DFT results

We ran r2SCAN molecular dynamics on the recoil ejection of F from the surface of Si(111), with one F on each top Si atom (kick along the outward normal to the F atom, which has 1 F-Si bond to the surface and is outermost, 1.15 nm² cell at 0 K) (remark: this method missed its lab check on differences between elements' cohesive energies; from the kinematics of one elastic head-on hit from behind, so not a sputtering threshold) and found that its binary-collision lower limit on the He ion energy needed for the threshold recoil is 11.6 eV, its binary-collision lower limit on the Ne ion energy needed for the threshold recoil is 6.66 eV, its binary-collision lower limit on the Ar ion energy needed for the threshold recoil is 7.62 eV, its binary-collision lower limit on the Kr ion energy needed for the threshold recoil is 11.0 eV, its binary-collision lower limit on the Xe ion energy needed for the threshold recoil is 15.1 eV and its threshold electron energy for knock-on ejection is 54.7 keV.

When the recoil ejection of O from the surface of rearranged form of α-cristobalite SiO2(101) with NH2 (kick along the outward normal to the O atom, which has 2 O-Si bonds to the surface and lies 2.29 Å below the highest atom, 1.63 nm² cell at 0 K) is calculated with r2SCAN molecular dynamics (remark: not checked against measurements; from the kinematics of one elastic head-on hit from behind, so not a sputtering threshold), the binary-collision lower limit on the He ion energy needed for the threshold recoil is 18.3 eV, the binary-collision lower limit on the Ne ion energy needed for the threshold recoil is 11.9 eV, the binary-collision lower limit on the Ar ion energy needed for the threshold recoil is 14.4 eV, the binary-collision lower limit on the Kr ion energy needed for the threshold recoil is 21.8 eV, the binary-collision lower limit on the Xe ion energy needed for the threshold recoil is 30.3 eV and the threshold electron energy for knock-on ejection is 79.4 keV.

We ran r2SCAN molecular dynamics on the recoil ejection of Cl from the surface of pristine W(110) after an uptake of 7.1 Cl atoms nm⁻² (kick along the outward normal to the Cl atom, which has 3 Cl-W bonds to the surface and is outermost, 0.85 nm² cell at 0 K) (remark: this method missed its lab check on differences between elements' cohesive energies; the fragment may still share charge with the slab where its flight was stopped; from the kinematics of one elastic head-on hit from behind, so not a sputtering threshold) and found that its binary-collision lower limit on the He ion energy needed for the threshold recoil is 11.4 eV, its binary-collision lower limit on the Ne ion energy needed for the threshold recoil is 4.49 eV, its binary-collision lower limit on the Ar ion energy needed for the threshold recoil is 4.17 eV, its binary-collision lower limit on the Kr ion energy needed for the threshold recoil is 4.97 eV, its binary-collision lower limit on the Xe ion energy needed for the threshold recoil is 6.21 eV and its threshold electron energy for knock-on ejection is 63.2 keV.